- diamond cubic Si in Fd-3m, Ag on Si's site next to interstitial H, charge -1, spin 1/2, about Cs symmetry, nucleus: Si with 4 Si at 2.35 to 2.36 Å, 3.8 Å from the atom with the most spin, mean of 2 alike, the higher in axial coupling's size of 2 such: PBEsol on HSE06 geometries (remark: not fully relaxed; the isotropic part lacks core polarization) isotropic hyperfine constant a(²⁹Si) -10.8 MHz, axial component b of the ²⁹Si hyperfine tensor (A∥ = a + 2b) -2.16 MHz